Calculated properties

A sheet of HgSe [Pnma] (2 layers) was studied in rVV10, where its electron affinity (EA) equals 4.78 eV. Within hybrid DFT (HSE06), Ba1 O8 P2 Th1 [C2/c] is found to have an a of 12.76 Å, a cell parameter along the b axis of 5.448 Å and a unit cell dimension c of 9.627 Å. The (100) surface of BaPt2GeBi [P21/m] (9.5 Å film) was studied in DFT-PBEsol, where its WF equals 3.64 eV. Y8IrZn2 [C2/m] was studied in DFT (r2SCAN), where its closest atom–atom distance equals 2.818 Å. Within DFT (r2SCAN), the (11-20) surface of Si4C [R-3m] (5.2 Å film) is found to have a WF of 4.88 eV. Ag8 Ca11 Ga4 La1 [I4/mmm] was studied in DFT (r2SCAN), where its a equals 7.299 Å and its unit cell dimension c equals 22.55 Å. A (11-20) film of Ga1 Ti1 Zn1 (~8 Å thick, outermost Ga replaced by In) was studied in hybrid DFT (HSE06), where its computed energy gap equals 0.00 eV. Within DFT (r2SCAN), Ga1 Ni1 Ta1 [I4mm] is found to have a volume of 13.9 Å3/atom.